First-principles data

HSE06 ΔSCF on r2SCAN+rVV10 geometries predicts that a surface Zn atom (bonded to 4 O; 2.6 Å below the adsorbate-free surface's top heavy atom) beside intact adsorbed ZnCl2 on a-InGaZnO4 (6.9 OH/nm²) (at a coverage of 0.86/nm²) (remark: its lab check passed, but had no case like this; one small patch, and a learned potential made the glass; the surface is metastable, as it has a lower form; a bond of the surface opens) has a Zn 2p3/2 binding energy shift relative to the substrate peak of 0.05 eV.

r2SCAN ΔSCF on r2SCAN+rVV10 geometries gives a surface Zn atom (bonded to 3 O, and to N of the adsorbate; 0.1 Å below the adsorbate-free surface's top heavy atom; one of 2 alike) beside the adsorbed product of the step Hf(NEtMe)4 → Hf(NEtMe)3* + NEtMe* on bare wurtzite ZnO(10-10) (coverage 0.75 per nm²) (remark: its lab check passed, but had no case like this; the product may have lower forms) a Zn 2p3/2 binding energy shift relative to the substrate peak of 0.36 eV, an initial-state term of ΔE_B(Zn 2p3/2) relative to the substrate line of 0.49 eV and a final-state (screening) contribution to the Zn 2p3/2 binding energy shift from the substrate line of -0.13 eV.